Within HSE06 on r2SCAN geometries, an O atom (bonded to 1 Ga and 2 Zn; 3.64 Å from the defect) at an O vacancy (charge +2; the missing O was bonded to 2 In and 2 Zn; nearest metals Zn at 2.2 Å, In at 2.3 Å, In at 2.4 Å, Zn at 2.5 Å and Zn at 3.4 Å) in InGaZnO4 in the amorphous phase (remark: such values missed their lab check; a learned potential made the glass) is found to have a C_Q (e²qQ/h) of ¹⁷O of 5.26 MHz.

Within PBEsol ΔSCF on r2SCAN+rVV10 geometries, a surface Ti atom (bonded to 7 Si, and to O of the adsorbate; level with the adsorbate-free surface's top heavy atom; one of 2 alike) beside reacted H2O2 (split into OH (on Ti) and OH (on Si and Ti)) on bare (001) surface of C54-TiSi2 (coverage = 0.64/nm2) (remark: its lab check passed, but had no case like this; the thin slab distorts; the surface is metastable, as it has a lower form; its calibration, in a metal, may not carry over; other products may be lower) is found to have a Ti 2p3/2 binding energy (referenced to the Fermi level, calibrated to one measured line) of 454.03 eV.

The reaction [C2H5O]* + Ru(tmm)(CO)3 → [C2H5O]Ru(tmm)(CO)2* + CO (Ru(tmm)(CO)3 = tricarbonyl(trimethylenemethane)ruthenium) at a full inhibitor layer of ethanol (bound by EtOH + OH* → C2H5O* + H2O; 4.7 per nm²) on a-Ta2O5 (4.7 OH/nm²) (lateral cell area: 1.27 nm²) was studied in rev-vdW-DF2//r2SCAN+rVV10 (remark: not checked against measurements; from a constrained structure, not a true saddle; one patch of a glass that a learned potential made; the slab has a lower form; the true top may be higher), where its ETS relative to the separated reactants equals 1.79 eV and its ΔE‡ (from the adsorbed state) equals 2.20 eV.

Within B3LYP-D4/C-PCM, the Si-O bond-breaking step in wet etching of low-k SiCOH (modeled by the Si(CH3)3-OH cluster) by H3PO4 in water (3 more waters included explicitly, 1 mol dm⁻³ etchant, proceeds directly with no adduct) (remark: this method missed its lab check; a structure keeps a stray imaginary mode) is found to have a Gibbs free energy increase at 25 °C between the two points that define the ωB97M-V barrier of 92.3 kJ mol⁻¹.

The band of the bend of CH bonded to two C and Hf (mixed with the C-C stretch of CH bonded to two C and Hf; the 2nd highest in wavenumber of 5 such; 2 modes per cell) at the reacting site before the step O-H* + O-Hf(C5H5)(NMe2)2* → (O)2Hf(C5H5)(NMe2)* + HNMe2 (earlier: HfCp(NMe2)3 binds at O-H and loses NMe2 as HNMe2) on amorphous SiO2 with a surface OH density of 4.1 nm⁻² (lateral cell size 1.5 nm²) was studied in PBEsol (remark: such values missed their lab check in r2SCAN+rVV10; one small patch, and a learned potential made the glass), where its intensity-weighted ⟨ν̃_harm⟩ equals 1048 cm^-1.

Within ωB97M-V//ωB97X-D3(BJ), the NbFCl3 + F channel of gas-phase NbF2Cl3 dissociation (remark: not checked against measurements) is found to have an energy required to break the bond at T = 0 K of 4.65 eV.

Within HSE06, Cr_Al in monoclinic ordered Sc0.125Al0.875N [Cm] (chemically ordered alloy, 2a site, 4 N neighbors, mean bond length 1.91 Å) (remark: this method missed its lab check on levels) is found to have a 0–0 transition energy for electron capture starting from charge state +1 of 2.96 eV, a reorganisation energy λ for electron capture by a centre of charge +1 of 0.87 eV, a mean phonon energy ħω for electron capture at q = +1 of 90 meV, a lower limit of the Huang-Rhys parameter for electron capture at q = +1 of 9.7, a configuration-coordinate crossing-point barrier for electron capture by the +1 charge state of 1.26 eV and a photoluminescence peak energy for radiative recombination of a conduction-band electron with the defect in charge state +1 of 2.09 eV.

Within RPBE on PBEsol geometries, Hf_Ru at an edge ⟨a⟩ dislocation with a prismatic glide plane in hexagonal ruthenium [P63/mmc] (b = 1/3⟨11-20⟩, line direction [0001], slip plane (1-100), one defect per 8.5 Å of dislocation line) (remark: the same calculation in r2SCAN missed its lab check in other metals) is found to have an Eb to the dislocation, positive if attractive of 2.04 eV.

Li on free-standing pristine 1L h-BN under +2% biaxial strain (tensile) (saddle-point geometry for through-sheet diffusion) was studied in r2SCAN+rVV10, where its absolute out-of-plane displacement from the sheet mid-plane equals 0.06 Å, its net Bader charge of Li equals 0.80 e, its Hirshfeld magnetic moment of Li equals 0.06 Bohr magnetons, its M_tot equals 1 Bohr magnetons, its nearest-neighbor Li–N distance equals 1.57 Å and its nearest-neighbor Li–B distance equals 1.68 Å.

Within G₀W₀@r2SCAN + r2SCAN relaxation energies, Se on O's site in HfO2 [Pca21] (on the 4a site with 3 Hf + 1 O neighbours at a mean 2.21 Å) (remark: an unsure finite-size correction; the host's gap may be too narrow; not converged with the cell's size; not checked against measurements) is found to have a (+4/+2) defect level above the top of the valence band of 1.30 eV.

Within PBE0-D3(BJ) on r2SCAN+rVV10 geometries, one CO2 molecule in organosilicate glass (SiCOH) with CH2 as a quarter of its bridges (modelled as Si32C16O48H32) (at one cell's bottleneck, in a ring of 7 Si and 7 O atoms, centred 2.45 Å from the nearest atom of the undisturbed glass, closest contact O to H 2.58 Å) (remark: not checked against measurements; the glass is a bond-switching model) is found to have a permeation barrier (highest point on the lowest-barrier path through the glass, relative to the free gas) of 0.20 eV and an ETS − E_min for diffusion (TS: highest point of the easiest path through the glass, min: lowest-energy site) of 0.59 eV.

Within HSE06-D3(BJ)//r2SCAN+rVV10 with a ωB97M-V cluster correction, the reaction PCl3 → PCl2* + Cl* (opening one of the surface's Si-Si bonds) on Cl-passivated Si(100)-2×1 with each dimer atom bonded to one Cl (lateral cell area: 1.18 nm²) (remark: not checked against measurements) is found to have a ΔEr for forming the adsorbed products from the non-interacting reactants of 0.97 eV.